Within DFT-PBE, monoclinic CdMg3O4(010) (space group Cm) (5.1 Å thick) is found to have a surface energy of 1.12 J/m².
monoclinic MoSi4W(100) (space group C2/m) (15.6 Å thick) was studied in DFT-PBEsol (remark: doubtful: it includes the strain energy of another functional's geometry), where its surface energy equals 2.76 J/m².
Within DFT-PBEsol, the (110) surface of Ti2GeSi3 (space group C2221) (17.9 Å film) is found to have a surface energy of 1.91 J/m².
Within DFT-PBE, gamma-AlH3(010) (11.1 Å thick) is found to have a surface energy of 0.46 J/m².
Within MACE-MPA-0 (machine-learned potential), Pt2Mo-type Ni2V(001) (space group Immm) (7.5 Å thick) is found to have a surface energy of 2.60 J/m².
Within DFT-PBEsol, the (100) surface of MgNb2O6 (space group P-421m) (9.5 Å film) (remark: doubtful: it includes the strain energy of another functional's geometry) is found to have a surface energy of 1.06 J/m².
Within rev-vdW-DF2, trigonal C3NbTa2(10-10) (space group P-3m1) (8.2 Å thick) (remark: doubtful: it includes the strain energy of another functional's geometry) is found to have a surface energy of 3.77 J/m².
Within SevenNet-0 (machine-learned potential), chalcopyrite P2SiZn(110) (space group I-42d) (13.4 Å thick) is found to have a surface energy of 0.63 J/m².
The (10-10) surface of wurtzite ZnO (space group P63mc) (5.6 Å film) was studied in Tersoff (force field), where its surface energy equals 0.59 J/m².
monoclinic AgAsBrGa(010) (space group Cc) (12.5 Å thick) was studied in WC (remark: doubtful: it includes the strain energy of another functional's geometry), where its surface energy equals 0.22 J/m².
Within PET-OMat-S (machine-learned potential), monoclinic AlInN6Sc4(010) (space group C2/m) (4.7 Å thick) is found to have a surface energy of 2.72 J/m².
monoclinic Cd2Se3TeZn2(010) (space group Cm) (8.4 Å thick) was studied in DFT-PBEsol, where its surface energy equals 0.24 J/m².
Within DFT-PBE, beta-AlCo(110) (10.0 Å thick) (remark: doubtful: it includes the strain energy of another functional's geometry) is found to have a surface energy of 2.13 J/m².
Within SevenNet-0 (machine-learned potential), the (110) surface of MoCoSi (space group F-43m) (7.8 Å film) is found to have a surface energy of 1.64 J/m².
Within DFT (r2SCAN), tetragonal CrNNb(100) (space group P4/nmm) (6.0 Å thick) (remark: doubtful: it includes the strain energy of another functional's geometry) is found to have a surface energy of 3.31 J/m².
Within DFT (r2SCAN), 2H-AsIn(10-10) (7.4 Å thick) is found to have a surface energy of 0.48 J/m². Experimentally, AsIn (F-43m) has a surface energy of 0.43 J/m² (single crystal, (110) face, indentation).
Within MACE-MPA-0 (machine-learned potential), orthorhombic HgMgTe3Zn(100) (space group Imm2) (6.7 Å thick) is found to have a surface energy of 0.20 J/m².
Within SevenNet-l3i5 (machine-learned potential), monoclinic In2N5Sc3(100) (space group C2/m) (18.4 Å thick) is found to have a surface energy of 1.54 J/m².
trigonal BaCd2Sb2(10-11) (space group P-3m1) (3.7 Å thick) was studied in DFT-PBEsol, where its surface energy equals 0.40 J/m².
trigonal CNNb2(11-20) (space group P3m1) (4.9 Å thick) was studied in DFT-PBE (remark: doubtful: it includes the strain energy of another functional's geometry), where its surface energy equals 1.37 J/m².
hexagonal Al6LaY(11-20) (space group P-6m2) (12.9 Å thick) was studied in DFT-PBEsol, where its surface energy equals 1.30 J/m².
Within DFT-PBEsol, half-Heusler MnNiSb(110) (space group F-43m) (6.3 Å thick) (remark: doubtful: it includes the strain energy of another functional's geometry) is found to have a surface energy of 1.61 J/m².
Within PET-MAD-S 1.6 (machine-learned potential), orthorhombic N3TiVW(010) (space group Amm2) (4.3 Å thick) is found to have a surface energy of 3.20 J/m².
Within DFT-PBE, the (110) surface of ZrTiN2 (space group P4/mmm) (6.7 Å film) is found to have a surface energy of 1.25 J/m².
Within DFT-PBE, the (110) surface of purple plague (AuAl2) (space group Fm-3m) (8.6 Å film) is found to have a surface energy of 1.16 J/m².
tetragonal N3NbTi2(110) (space group I4/mmm) (8.6 Å thick) was studied in DFT-PBEsol, where its surface energy equals 1.43 J/m².
Within PET-OMAD-S (machine-learned potential), orthorhombic Mo2TaTi(010) (space group Imm2) (4.4 Å thick) is found to have a surface energy of 2.61 J/m².
Within WC, the (100) surface of Ga3PAs2 (space group Pmn21) (4.0 Å film) (remark: doubtful: it includes the strain energy of another functional's geometry) is found to have a surface energy of 0.59 J/m².
Within DFT-PBEsol, tetragonal NTaZr(100) (space group P4/nmm) (4.6 Å thick) is found to have a surface energy of 2.30 J/m².
Within DFT-PBE, orthorhombic ClCsO3(100) (space group Pmn2_1) (9.8 Å thick) is found to have a surface energy of 0.12 J/m².
Within DFT (r2SCAN), the (010) surface of Ga3AlN2P2 (space group Cm) (8.8 Å film) is found to have a surface energy of 0.89 J/m².
orthorhombic MoNTi(110) (space group Imma) (7.4 Å thick) was studied in DFT (LDA) (remark: doubtful: it includes the strain energy of another functional's geometry), where its surface energy equals 3.24 J/m².